Calculated properties

## adsorbed Rh monomer on the clean (001) surface of beta-Mo2N
rev-vdW-DF2 results
remark: the same calculation in r2SCAN+rVV10 missed its lab check on metal adatoms
adatom binding energy relative to the free atom (negative = bound): -5.606 eV

## isolated Ag adatom on a 1T-ZrS2 monolayer
PBEsol results
remark: the same calculation in r2SCAN+rVV10 missed its lab check on metal adatoms
adatom binding energy relative to the free atom (negative = bound): -2.014 eV

## Nb adatom on Pd(111)
PBEsol results
remark: the same calculation in r2SCAN+rVV10 missed its lab check on metal adatoms
adatom binding energy relative to the free atom (negative = bound): -7.080 eV

## a single Fe adatom on monolayer MoTe2
HSE06+D3(BJ)//r2SCAN+rVV10 results
remark: the same calculation in r2SCAN+rVV10 missed its lab check on metal adatoms
adatom binding energy relative to the free atom (negative = bound): -0.944 eV